We ran HSE06 on ZnSnP2 (P-4m2) (at 2 GPa) and found that its calculated electronic band gap is 1.4 eV. Measurements on ZnSnP2 (I-42d) at ambient pressure find a band gap of 1.66 eV.
We ran LDA on AgPdSrK (Amm2) and found that its average DOS within approximately ±0.2 eV of the Fermi level is 0.324 states/eV per atom and its ⟨vF⟩ is 3.858 10⁵ m/s.
We ran PET-MAD-S 1.6 (machine-learned potential) on Ca2BaI2Br4 (C2) and found that its mean atomic volume is 39 Å^3/atom.
We ran r2SCAN on L12 Pd3Ti (Pm-3m) (ε_biax = +2% in the (001) plane, all other strains zero) and found that its average nearest-neighbor distance ⟨dNN⟩ is 2.780 Å, its shortest Ti–X distance (X in the first shell) is 2.780 Å and its distance from Ti to its farthest first-shell neighbor is 2.808 Å.